Calculated properties

SnGeSi2O8 in #47
functional: HSE06@PBE
computed band gap: 4.26 eV

Sc2InN3 in #139
functional: DFT-PBEsol
bulk modulus: 199 GPa

K6MnTe4 in P63mc, spins alternating (0001) planes
functional: HSEsol
computed band gap: 2.49 eV

NaTlF4 in #166
functional: DFT-PBE
elastic constant C33: 88.24 GPa
elastic constant C44: 32.44 GPa
Poisson's ratio (Hill average): 0.325
longitudinal speed of sound in a polycrystal: 4.061 km/s
transverse speed of sound in a polycrystal: 2.066 km/s
elastic Debye temperature: 282.8 K

WSi2C3 in #44
functional: rSCAN
density of states within about 0.2 eV of the Fermi level: 0.410 states/eV per atom

Mo2Ni in #225
functional: EAM (force field)
remark: doubtful: the cell is unstable against strain in DFT
longitudinal speed of sound in a polycrystal: 4.921 km/s
transverse speed of sound in a polycrystal: 2.119 km/s
elastic Debye temperature: 276.4 K

Li6ZnS4 in P63mc
functional: PET-OMAD-S (machine-learned potential)
remark: without LO-TO splitting
top optical phonon: 457 cm-1

InAu2Sb3 in Imm2
functional: DFT-PBE
energy of formation: -0.02 eV/atom

CsBa2AsBr2 in #187, -1.5% biaxial strain in the (0001) plane
functional: DFT-PBE
lowest optical phonon at the zone centre (negative if imaginary): 29.59 cm⁻¹

CdZnSSe in #25, +1% biaxial strain in the (010) plane
functional: DFT (LDA)
volume: 23.4 Å³/atom

AgCuCl2 in #156
functional: DFT-PBE
remark: without LO-TO splitting
top optical phonon: 237 cm-1

kesterite Cu2ZnSnO4
functional: MACE-MPA-0 (machine-learned potential)
shear modulus (Hill average): 15.82 GPa
Young's modulus (Hill average): 45.17 GPa
elastic constant C11: 111.2 GPa
elastic constant C12: 98.78 GPa
elastic constant C13: 97.48 GPa
elastic constant C33: 129.7 GPa

In2SeS in #187
functional: rev-vdW-DF2
hole mass (harmonic mean over directions): 0.145 m_e

CsZnCoF6 in #74
functional: PBE+U
net moment: 0.00 μB/atom

BiTaSe4 in #10
functional: PBE+D3(BJ)
mean distance from the Se site to its 3 nearest neighbours: 2.743 Å

germanium in #148, at 8 GPa
functional: GFN1-xTB (tight binding)
density of states within about 0.2 eV of the Fermi level: 0.079 states/eV per atom
enthalpy relative to the diamond structure: 55.00 meV/atom